Simulation summary

Crystal; Symmetry; Method; Enthalpy of formation [eV/atom]
La1 O9 V3; P21/m, monoclinic; r²SCAN; -2.85
Sb1 Se1 Zr1; Immm, orthorhombic; HSE06+D3; -1.17
Mg2 S2 Se1 Zn1; Cmc21, orthorhombic; r²SCAN; -1.37
Mn1 O6 Sm2 Ti1; P21/c, monoclinic; r2SCAN+U; -3.39
Cd1 Hf1; P4/nmm, tetragonal; r2SCAN+rVV10; -0.10
Cs1 Cu2 Te6 Y3; C2/m, monoclinic; HSE; -1.31
Ni1 Sn2; Fm-3m, cubic; r²SCAN; -0.13
CuAl3As2Se2; P-4m2; r²SCAN; -0.68
O1 P1 Y1 Zn1; R-3m, rhombohedral; HSE; -2.01
Mn1 S2 Zn1; P3m1, trigonal; r²SCAN; -1.03
Ba2 Cu1 S3; Immm, orthorhombic; r²SCAN; -1.66
Sr2BeN2; I4/mmm; r²SCAN; -0.98
Cr3 V1; Fm-3m, cubic; r²SCAN; 0.04
Sc3VO6; R-3; HSE; -3.50
Mg3 Pd1; P63/mmc, hexagonal; r²SCAN; -0.39
Co2 Si1 Y1; Pnma, orthorhombic; r²SCAN; -0.40
B1 Ca1 Ni4; P6/mmm, hexagonal; GGA-PBEsol; -0.32
Cl3 Cs1 Cu2; Cmcm, orthorhombic; r2SCAN+rVV10; -1.21
BaSi2O2N2; Pbcn; r2SCAN+rVV10; -2.35
Hg3 In2 Te6; C2, monoclinic; r²SCAN; -0.33
Cu4 Se4 Zr1; I-42m, tetragonal; r²SCAN; -0.59
Al1 Au2 Mn1; Fm-3m, cubic; r²SCAN; -0.37
Ge1 Si2 Tb5; Cmcm, orthorhombic; r²SCAN; -0.82
ThMg2Si2; P4/mmm; r²SCAN; -0.45